[LDA] Rb3YCl6 in R-3: electron effective mass = 0.57 electron masses
[PBEsol] Zr3Co4Zn in R-3m: elastic constant C13 = 114.6 GPa, elastic constant C33 = 249.5 GPa, elastic constant C44 = 49.65 GPa, largest spin moment on one atom = 0.740 μB, Poisson's ratio (Hill average) = 0.341, longitudinal speed of sound in a polycrystal = 5.367 km/s
[rigid-ion Morse (force field)] GeO2 in Fm-3m: energy relative to the Pa-3 structure = 421.8 meV/atom
[r2SCAN+rVV10] Ni2GeO6 in C2/m, lattice fixed to that of Pd2GeO6: mean distance to the nearest neighbour = 1.925 Å, mean distance from the Ni site to its 6 nearest neighbours = 1.924 Å
[PET-OMat-S (machine-learned potential)] BaSr2CdTe4 in Cmmm: formation energy = -1.34 eV per atom
[optB86b-vdW+SOC] BaMn2NAs in I4mm: density of states within about 0.2 eV of the Fermi level = 0.545 states/eV per atom, largest spin moment on one atom = 1.370 μB, largest orbital moment on one atom, in size = 0.021 μB
[HSE06+D3(BJ)] ZrPtS3Te in P3m1 (remark: without LO-TO splitting): highest zone-center phonon = 344 cm⁻¹
[PBEsol] Zn2PtAg in Pmmm: volume = 14.6 Å³ per atom